Simulation summary

B2 RuAl (Pm-3m), Bi substituting for Al, 1 in 16
functional: r²SCAN
lattice constant a: 3.006 Å
mean distance between the dopant and its 8 nearest neighbours: 2.649 Å
change in average atomic volume: 2.373 %

Zr5N5O2 (C2/m)
functional: HSE
DOS within ~0.4 eV of EF: 0.081 states/eV per atom